Computed values

At the r2SCAN+rVV10 level, a shorted capacitor of tetragonal (P4mm) BaTiO3 (001) on SrO-ended SrRuO3(001) and under SrO-ended SrMoO3(001) (17 cation planes thick, ending in TiO2, cubic perovskite SrRuO3 and cubic perovskite SrMoO3 strained to fit the film, abrupt single-domain model, polarized away from the top interface, at the interface that the polarization points away from) (remark: not checked against measurements) shows a d$_{int}$ (last cation plane of the film to first plane of the electrode) of 1.95 Å, a buckling Δz of the first electrode plane of 0.16 Å, a Bader charge summed over the near half of the electrode, per interface area of 2.12 e/nm², a mean QTAIM charge of the outermost O atoms in the film of -1.32 e and a maximum O–cation rumpling at the film's termination (positive for O outward) of 0.14 Å.